At the TASK on r2SCAN geometries level, F_O-doped α-Ga$_{2}$O$_{3}$ (R-3c) at 4.17% O-site occupancy (2.6×10^21 cm^-3) (periodically doped with neutral impurities, r2SCAN cell parameters from before doping, excluding SOC) (remark: not checked against measurements) shows a folding-corrected band slope dE/dk at the Fermi surface relative to the undoped band's of 1, a band-unfolding weight on the Fermi surface of 98 %, a F character of the band at the Fermi surface of 1.3 % and a wavefunction weight of the undoped band on the replaced atom at k$_{F}$ of 2.0 %. According to HSE06 ΔSCF on r2SCAN+rVV10 geometries, a Hf atom (in C8H25HfN4; bonded to 4 N, and to 2 O of the surface) of reacted Hf(NMe2)4 (split into C6H18HfN3 (on O) and C2H7N (with H from the slab, with no bond to the surface)) on AlN(10$\bar{1}$0) with one OH on each surface Al atom and one H on each surface N atom (coverage 1.08 × 10¹⁴ cm⁻²) (remark: its lab check passed, but had no case like this; the surface is metastable, as it has a lower form; its calibration, in a metal, may not carry over; other products may be lower; less sure for a transition metal in a compound) has a binding energy E$_{b}$ of the hafnium 4f7/2 level with respect to the vacuum level of the surface without adsorbates (calibrated to one measured line) of 19.63 eV. At the r2SCAN meta-GGA level, a pair of substitutional tantalum (replacing molybdenum) and interstitial carbon atoms in Mo (molybdenum) in No. 229 (supercell of 108 sites, pair distance 3.53 Å, 2 shared host neighbours, C with 6 neighbouring Mo) (remark: not checked against measurements) shows a binding energy (positive for attraction) of 0.051 eV. At the r2SCAN meta-GGA level, the ($\mathrm{Sc_{Si}}$ + $\mathrm{F_{i}}$) complex in 4H-silicon carbide in No. 186 (4H polytype, charge -2, Cs symmetry, local vibrational mode: the 4th highest of 4, mostly of atoms other than the defect's F, in a phonon gap) shows a fraction of the mode's kinetic energy on a C atom 2.24 Å from the defect's F atom (larger fraction of 2 such atoms) of 0.36, a kinetic energy fraction of the mode localized on the smaller contributor of the 2 C neighbors at 2.24 Å from the defect F of 0.26, a kinetic energy fraction of the mode localized on a Sc neighbor at 2.20 Å from the defect F of 0.08, a kinetic energy fraction of the mode localized on a C neighbor at 2.26 Å from the defect F of 0.07, a fraction of the mode's kinetic energy on a Si atom 1.90 Å from the defect's F atom (larger fraction of 2 such atoms) of 0.05 and a kinetic energy fraction of the mode localized on the smaller contributor of the 2 Si neighbors at 1.90 Å from the defect F of 0.04. At the G0W0@ωB97X-D3(BJ)//ωB97X-D3(BJ) level, gaseous HfMe(NMe2) (name: (dimethylamido)(methyl)hafnium) (remark: not checked against measurements; the spin-orbit correction may lower a closed shell slightly too much) shows an ionisation energy of occupied level 1, counted from the highest, degenerate levels grouped of 6.2 eV, an ionisation energy of occupied level 2, counted from the highest, degenerate levels grouped of 8.9 eV, an ionisation energy of occupied level 3, counted from the highest, degenerate levels grouped of 9.8 eV, an ionisation energy of occupied level 4, counted from the highest, degenerate levels grouped of 11.6 eV, an ionisation energy of occupied level 5, counted from the highest, degenerate levels grouped of 13.4 eV and an ionisation energy of occupied level 6, counted from the highest, degenerate levels grouped of 13.6 eV. According to LAK on r2SCAN geometries, a Zn atom (bonded to 4 O; 3.48 Å from the defect) at an O vacancy (charge +2; the missing O was bonded to 3 In and 1 Zn; nearest metals In at 2.3 Å, In at 2.3 Å, In at 2.4 Å, Zn at 2.8 Å and Zn at 3.3 Å) in amorphous multicomponent oxide with In, Ga and Zn cations in a mole ratio of 2:1:3 (remark: such values missed their lab check; a learned potential made the glass) has a ⁶⁷Zn quadrupolar coupling constant C_Q of 11.4 MHz. At the HSE06 hybrid DFT level, a vanadium dopant on a Ga site in ordered Ga$_{0.25}$Al$_{0.75}$P in No. 215 (ordered alloy) (remark: less sure for a partly filled d or f shell; this method missed its lab check) shows an E(0/1−) - E$_{VBM}$ of 1.88 eV and an E$_{CBM}$ - E(0/1−) of 0.43 eV. At the r2SCAN molecular dynamics level, the recoil ejection of Pd from the surface of pristine Pd(111) (one recoil event of 5.729 eV, momentum normal to the surface and toward the vacuum, outermost Pd held to the surface by 9 Pd–Pd bonds, 0.79 nm² cell at 0 K) shows a restoring force on the palladium atom at t = 159.88 fs of 0.75 eV/Å and a restoring force on the palladium atom at t = 207.88 fs of 0.36 eV/Å. According to optB86b-vdW, a 6-layer stack of WSe2 in AbA BcB AbA CaC BcB CaC stacking (sites lettered from the bottom, anions in capitals) (remark: not checked against measurements) has a valence band maximum with respect to the top-surface vacuum level of -4.989 eV and a conduction band edge E$_{c}$ relative to the vacuum level on the upper side of -3.967 eV. According to HSE06 ΔSCF on r2SCAN geometries, a Ga atom (with a share of the trapped electrons; neighbours O at 1.88, 1.90 and 1.91 Å; nearest metal Zn at 2.42 Å; 4.68 Å from the defect) at interstitial H (charge -1; as a hydroxyl; nearest metals Ga at 2.5 Å, Zn at 2.6 Å, Zn at 2.7 Å, Zn at 2.8 Å and Ga at 2.8 Å) in amorphous Ga-Zn-O with Ga:Zn = 1:2 (remark: not checked against measurements; a learned potential made the glass; metals trap two of the electrons, and in HSE06 such forms are almost never as stable as charge +1; without the cell's charged background, about 0.2 eV higher per unit of positive charge) has a core-electron binding energy shift ΔCEBE of Ga 2p from the Ga mean in the defect-free film of -0.57 eV. According to LAK on r2SCAN geometries, an In atom (bonded to 5 O and 1 H; to 5 O without the defect; 1.89 Å from the defect) at an O vacancy with one H 3.2 Å away (charge -1; as H on metal; the missing O was bonded to 4 In; the metals nearest to the vacant site are In at 1.8 Å, In at 1.8 Å, In at 2.4 Å, In at 3.8 Å and In at 3.8 Å) in amorphous In-Ga-O with In:Ga = 3:1 (remark: such values missed their lab check, which had only other elements; a learned potential made the glass; metals trap two of the electrons, and in HSE06 such forms are almost never as stable as charge +1) has an indium-115 quadrupolar coupling C_Q of -192 MHz. At the r2SCAN ΔSCF on HSE06 geometries level, a Hf atom (bonded to 7 O at 2.05 to 2.63 Å; 3.5 Å from the defect's centre; 2.4 Å into the amorphous HfO2 from the interface) at an O vacancy (charge +2; 0.4 Å into the amorphous HfO2 from the interface) in a stack of non-crystalline HfO$_{2}$ layer over a non-crystalline In$_{3}$GaZn$_{2}$O$_{8}$ underlayer (remark: atoms' shifts narrowly missed their lab check; one small model of the interface; includes a wider rearrangement of the stack; atoms move off their sites; the frozen core made Hf's shifts 21% too large in test molecules) shows a Hf 4f XPS peak shift toward higher binding energy from the average position inside the amorphous HfO$_{2}$ before the defect is introduced of 0.70 eV. According to ωB97M-V/SMD//B3LYP-D4 with no outer waters and a literature proton hydration energy, the acid dissociation [Ca(C$_{4}$H$_{4}$O$_{6}$)(H$_{2}$O)$_{5}$] ⇌ [Ca(C$_{4}$H$_{4}$O$_{6}$)(OH)(H$_{2}$O)$_{4}$]⁻ + H⁺ in water (ligand, in any protonation state: L-tartrate) (remark: this method missed its lab check; the method's mean absolute error on like measurements is 4.1 log units) has a −log K$_{a}$ at 25 °C of 15.3 and a standard Gibbs energy of reaction (Δ$_{r}$G°) at 25 °C of 87.2 kJ/mol. According to RPBE, Ru (ruthenium) in No. 194 (stretched equally in all directions within (11$\bar{2}$0), thickness unconstrained) has an in-plane Cauchy stress (σ$_{1}$ + σ$_{2}$)/2 under 0.8% biaxial strain of 4.89 GPa, an in-plane Cauchy stress (σ$_{1}$ + σ$_{2}$)/2 under 2% biaxial strain of 11.7 GPa, an in-plane Cauchy stress (σ$_{1}$ + σ$_{2}$)/2 under 4% biaxial strain of 21.3 GPa and an in-plane Cauchy stress (σ$_{1}$ + σ$_{2}$)/2 under 6% biaxial strain of 28.9 GPa. According to optB86b-vdW on r2SCAN geometries, Cd dissolved in ZrSi$_{2}$ (zirconium disilicide) in No. 63 (chemical-potential range limited by precipitation of the pure elements or by vacancies forming spontaneously, without other compounds as competing phases) (remark: not checked against measurements) has an activation energy for interstitial diffusion at equilibrium under Zr-rich conditions, referenced to the most stable site of 5.11 eV and an activation energy for interstitial diffusion at equilibrium under Si-rich conditions, referenced to the most stable site of 4.10 eV. According to rev-vdW-DF2, the reaction Co(EtCp)2(g) + 2 SiCl4(g) + 9 H2(g) → CoSi2(s) + 7 C2H4(g) + 8 HCl(g) (remark: this method missed its lab check, putting depositions too far uphill) has a ΔE$_{el}$ for the reaction of 6.46 eV, a thermodynamic driving force as ΔG of reaction at 200 °C, each gas at 1 bar of 3.75 eV, a thermodynamic driving force as ΔG of reaction at 300 °C, each gas at 1 bar of 3.08 eV and a thermodynamic driving force as ΔG of reaction at 400 °C, each gas at 1 bar of 2.44 eV.